Relaxed structures from a DFT study of PFO adsorbed on Rh(100)

They can include metastable forms and reference structures, such as a clean host or a free molecule. Learned potentials proposed many of the starting structures, and made any amorphous part.

A slab (FOPRh80), relaxed in rev-vdW-DF2 with the first 48 atoms held:
83
Lattice="10.7803 0 0 0 10.7803 0 0 0 25" pbc="T T F"
Rh 0 0 6
Rh 2.695 0 6
Rh 5.39 0 6
Rh 8.085 0 6
Rh 0 2.695 6
Rh 2.695 2.695 6
Rh 5.39 2.695 6
Rh 8.085 2.695 6
Rh 0 5.39 6
Rh 2.695 5.39 6
Rh 5.39 5.39 6
Rh 8.085 5.39 6
Rh 0 8.085 6
Rh 2.695 8.085 6
Rh 5.39 8.085 6
Rh 8.085 8.085 6
Rh 1.347 1.347 7.906
Rh 4.043 1.347 7.906
Rh 6.738 1.347 7.906
Rh 9.433 1.347 7.906
Rh 1.347 4.043 7.906
Rh 4.043 4.043 7.906
Rh 6.738 4.043 7.906
Rh 9.433 4.043 7.906
Rh 1.347 6.738 7.906
Rh 4.043 6.738 7.906
Rh 6.738 6.738 7.906
Rh 9.433 6.738 7.906
Rh 1.347 9.433 7.906
Rh 4.043 9.433 7.906
Rh 6.738 9.433 7.906
Rh 9.433 9.433 7.906
Rh 0 0 9.811
Rh 2.695 0 9.811
Rh 5.39 0 9.811
Rh 8.085 0 9.811
Rh 0 2.695 9.811
Rh 2.695 2.695 9.811
Rh 5.39 2.695 9.811
Rh 8.085 2.695 9.811
Rh 0 5.39 9.811
Rh 2.695 5.39 9.811
Rh 5.39 5.39 9.811
Rh 8.085 5.39 9.811
Rh 0 8.085 9.811
Rh 2.695 8.085 9.811
Rh 5.39 8.085 9.811
Rh 8.085 8.085 9.811
Rh 1.349 1.348 11.738
Rh 4.035 1.348 11.73
Rh 6.729 1.347 11.737
Rh 1.349 4.047 11.722
Rh 4.04 4.043 11.727
Rh 6.75 4.029 11.741
Rh 9.431 4.042 11.732
Rh 1.344 6.737 11.731
Rh 4.041 6.738 11.723
Rh 6.735 6.738 11.724
Rh 9.434 6.737 11.729
Rh 1.349 9.429 11.721
Rh 4.04 9.432 11.727
Rh 6.75 9.446 11.741
Rh 9.431 9.433 11.732
Rh 9.425 1.347 11.753
Rh 5.368 2.702 13.548
Rh 8.081 5.41 13.55
Rh 8.081 8.065 13.55
Rh 5.368 10.773 13.548
Rh 0.011 2.745 13.643
Rh 2.7 2.704 13.555
Rh 8.036 2.763 13.627
Rh 0.006 5.4 13.555
Rh 2.695 5.392 13.552
Rh 5.386 5.393 13.553
Rh 0.006 8.075 13.555
Rh 2.694 8.083 13.552
Rh 5.386 8.082 13.553
Rh 0.011 10.73 13.642
Rh 8.036 10.711 13.627
Rh 2.7 10.771 13.555
P 9.966 1.347 15.154
O 8.375 1.347 15.271
F 10.412 1.344 16.679

A slab (FOPRh80), relaxed in rev-vdW-DF2 with the first 48 atoms held:
83
Lattice="10.7803 0 0 0 10.7803 0 0 0 25" pbc="T T F"
Rh 0 0 6
Rh 2.695 0 6
Rh 5.39 0 6
Rh 8.085 0 6
Rh 0 2.695 6
Rh 2.695 2.695 6
Rh 5.39 2.695 6
Rh 8.085 2.695 6
Rh 0 5.39 6
Rh 2.695 5.39 6
Rh 5.39 5.39 6
Rh 8.085 5.39 6
Rh 0 8.085 6
Rh 2.695 8.085 6
Rh 5.39 8.085 6
Rh 8.085 8.085 6
Rh 1.347 1.347 7.906
Rh 4.043 1.347 7.906
Rh 6.738 1.347 7.906
Rh 9.433 1.347 7.906
Rh 1.347 4.043 7.906
Rh 4.043 4.043 7.906
Rh 6.738 4.043 7.906
Rh 9.433 4.043 7.906
Rh 1.347 6.738 7.906
Rh 4.043 6.738 7.906
Rh 6.738 6.738 7.906
Rh 9.433 6.738 7.906
Rh 1.347 9.433 7.906
Rh 4.043 9.433 7.906
Rh 6.738 9.433 7.906
Rh 9.433 9.433 7.906
Rh 0 0 9.811
Rh 2.695 0 9.811
Rh 5.39 0 9.811
Rh 8.085 0 9.811
Rh 0 2.695 9.811
Rh 2.695 2.695 9.811
Rh 5.39 2.695 9.811
Rh 8.085 2.695 9.811
Rh 0 5.39 9.811
Rh 2.695 5.39 9.811
Rh 5.39 5.39 9.811
Rh 8.085 5.39 9.811
Rh 0 8.085 9.811
Rh 2.695 8.085 9.811
Rh 5.39 8.085 9.811
Rh 8.085 8.085 9.811
Rh 1.352 1.348 11.731
Rh 4.044 1.347 11.727
Rh 6.735 1.342 11.731
Rh 9.442 1.338 11.718
Rh 1.352 4.041 11.734
Rh 4.049 4.046 11.745
Rh 6.737 4.044 11.733
Rh 9.438 4.045 11.731
Rh 1.345 6.738 11.728
Rh 4.05 6.731 11.736
Rh 6.734 6.732 11.745
Rh 9.434 6.737 11.726
Rh 1.347 9.434 11.725
Rh 4.043 9.436 11.728
Rh 6.739 9.429 11.734
Rh 9.432 9.429 11.73
Rh 2.699 0.005 13.553
Rh 5.386 0.005 13.556
Rh 0.019 2.688 13.551
Rh 2.702 2.69 13.557
Rh 5.427 2.698 13.639
Rh 8.121 2.66 13.564
Rh 2.667 5.398 13.552
Rh 8.083 5.354 13.637
Rh 10.776 5.394 13.556
Rh 5.309 5.473 13.643
Rh 2.687 8.093 13.551
Rh 5.383 8.113 13.552
Rh 8.091 8.079 13.556
Rh 10.776 8.082 13.553
Rh 0.002 10.779 13.553
Rh 8.093 10.762 13.551
P 6.839 3.939 15.088
O 5.8 4.987 15.63
F 7.417 3.362 16.468
